Computed values

| Crystal | System | Functional | Remark | Result |
|---|---|---|---|---|
| clean Pt(111) | reaction Hf(NMe2)4 → C8H23HfN4* + H* (by C-H scission; Hf(NMe2)4 = tetrakis(dimethylamido)hafnium) at a full inhibitor layer of pyridine (bound by pyridine → C5H4N* + ½ H2; 4.2 per nm²), less one molecule per cell,, 1.67 nm² slab cell, gas phase at 10 Pa | transition-state theory on rev-vdW-DF2//r²SCAN+rVV10 | not checked against measurements; with estimated vibrations | Arrhenius activation energy of the reaction from the adsorbed state at 250 °C 0.85 eV; base-10 logarithm of the unimolecular rate constant from the adsorbed state in s⁻¹ at 250 °C 1.1; lg(k_rev/s⁻¹), T = 250 °C 5.8; lg of the reactive collision probability at the surface at 250 °C -12.6 |
| bare Rh(111) | reaction MoO2Cl2 → MoOCl2* + O* at a full inhibitor layer of butanethiol (bound by BuSH → C4H9S* + ½ H2; 7.0 per nm²), less one molecule per cell,, 0.99 nm² cell, gas at 10 Pa | transition-state theory on optB88-vdW//r²SCAN+rVV10 | not checked against measurements; an unconfirmed saddle; its electronic state is in doubt; r2SCAN+rVV10's magnetism here may be an artefact; the reference layer relaxed to a lower form; with estimated vibrations | base-10 logarithm of the unimolecular rate constant from the adsorbed state in s⁻¹ at 400 °C -3.3 |
| clean Ru(0001) | reaction Ru(acac)3 → Ru(acac)2* + acac* (Ru(acac)3 = tris(acetylacetonato)ruthenium), simulation cell cross-section 1.57 nm² | rev-vdW-DF2//r²SCAN+rVV10 | r2SCAN+rVV10 missed its lab check on barriers; a higher saddle may lie on the way; crowded by its periodic images; the adsorbed molecule has a nearly broken bond | barrier height measured from the adsorbed state 0.90 eV |
| bare W(110) | reaction Mo(cht)(CO)3 → C10H7MoO3* + H* (by C-H scission; Mo(cht)(CO)3 = tricarbonyl(cycloheptatriene)molybdenum) at a full inhibitor layer of aniline (bound by aniline → C6H6N* + ½ H2; 2.7 per nm²), 1.48 nm² cell, gas at 10 Pa | transition-state theory on r²SCAN+rVV10 | not checked against measurements; from a constrained structure, not a true saddle; with estimated vibrations | log10 of the prefactor of the reaction from the adsorbed state in s⁻¹ at 250 °C 9.4; base-10 logarithm of the unimolecular rate constant from the adsorbed state in s⁻¹ at 250 °C 0.1 |
| a-SiO2 with a surface OH coverage of 4.1 per nm² | reaction CCTBA → Co2(CO)5(C6H10)* + CO (CCTBA = dicobalt hexacarbonyl tert-butylacetylene) at a full inhibitor layer of (dimethylamino)trimethylsilane (bound by SiMe3(NMe2) + H* → SiC3H9* + C2H7N; 2.8 per nm²), less one molecule per cell,, 1.45 nm² slab cell, gas phase at 10 Pa | transition-state theory on optB88-vdW//r²SCAN+rVV10 | not checked against measurements; from a constrained structure, not a true saddle; one patch of a glass that a learned potential made; the slab has a lower form; with estimated vibrations | log10(r_net / s⁻¹) per site at 150 °C, competing reactions neglected -5.3; log10(r_net / s⁻¹) per site at 250 °C, competing reactions neglected -4.4; log10(r_net / s⁻¹) per site at 350 °C, competing reactions neglected -3.7 |
| amorphous Si3N4 with 4.3 NH2 and 4.3 NH per nm² | reaction [C2H4S2]H* + Hf(NMe2)4 → [C2H4S2]Hf(NMe2)3* + HNMe2 (Hf(NMe2)4 = tetrakis(dimethylamido)hafnium) at a full inhibitor layer of 1,2-ethanedithiol (bound by ethanedithiol + NH2* → C2H5S2* + NH3; 3.4 per nm²), 1.16 nm² cell, gas at 10 Pa | transition-state theory on ωB97M-V//r²SCAN+rVV10 | not checked against measurements; its edge-sharing tetrahedra may be unusually reactive; one patch of a glass that a learned potential made; the reference layer relaxed to a lower form; the slab has a lower form; the top may be a constrained point on the way into the layer; with estimated vibrations | Arrhenius activation energy of the reaction from the adsorbed state at 250 °C 0.30 eV; base-10 logarithm of the unimolecular rate constant from the adsorbed state in s⁻¹ at 250 °C 10.2; lg(k_rev/s⁻¹), T = 250 °C 3.8; lg of the reactive collision probability at the surface at 250 °C -1.2 |
| clean Cu(111) | H2O adsorbed on a full inhibitor layer of isopropanol (bound by iPrOH → C3H7O* + ½ H2; 3.4 per nm²), simulation cell cross-section 1.48 nm² | r²SCAN+rVV10 | - | shift in the slab cell's dipole moment caused by adsorption (positive end towards vacuum counted as positive) -0.19 e Å; work function change upon adsorption 0.23 eV; zero-point energy (ZPE) contribution to the adsorption energy 0.04 eV; adsorption entropy ΔS_ads at 250 °C and 1 bar, harmonic approximation -106 J/(mol K) |
| hydroxylated rutile SnO2(110), with 4.7 terminal OH and 4.7 bridging OH per nm² | reaction Ru(tmm)(CO)3 → Ru(tmm)(CO)2* + CO (Ru(tmm)(CO)3 = tricarbonyl(trimethylenemethane)ruthenium) at a full inhibitor layer of (dimethylamino)trimethylsilane (bound by SiMe3(NMe2) + H* → SiC3H9* + C2H7N; 2.3 per nm²), less one molecule per cell,, 1.29 nm² cell | r²SCAN+rVV10 | not checked against measurements; sensitive to the slab's thickness | reaction energy to the adsorbed products, relative to the separated reactants 0.81 eV; energy of the separated products relative to the separated reactants 0.91 eV |